Calculations on YGaAl2N4 (P-42m) (-1% uniaxial strain along [001]) with HSE06@PBE yield a computed band gap of 3.11 eV.
Calculations on monoclinic Pt₂S₂SeTe (Pm, #6) with PBE+D3(BJ) yield a formation energy of -0.30 eV/atom.
With DFT-r2SCAN, we obtain for rock-salt LiCl (Fm3̄m, #225) a mean electron effective mass of 0.48 m_e.
With PBE+U, we obtain for monoclinic Li₆Fe₅NiO₁₂ (C2/m, #12) a formation energy of -1.85 eV/atom.
Calculations on tetragonal LLTO (LaLiTi₂O₆) with MACE-MPA-0 (machine-learned potential) yield a formation energy of -3.16 eV/atom.
With PET-OMat-S (machine-learned potential), we obtain for tetragonal FePtNi₆ (P4/mmm, #123) (biaxial ε∥ = -3%, (001) plane) an energy relative to the unstrained cell of 18.15 meV/atom and a mean in-plane stress, positive in tension of -8.983 GPa.
Calculations on orthorhombic Au₄PbSnP₄ (Amm2, #38) with DFT-PBE yield a lattice constant a of 11.32 Å, a lattice constant b of 3.283 Å, a lattice constant c of 11.51 Å, a density of 9.614 g/cm³, a mean distance to the nearest neighbour of 2.411 Å and a shortest distance from Pb to its first shell of neighbours of 2.924 Å.
With WC, we obtain for orthorhombic PtPd₃Ni₂Si₃ (Amm2, #38) (uniaxially strained by +2% along [001]) a density of states within about 0.2 eV of the Fermi level of 0.208 states/eV per atom.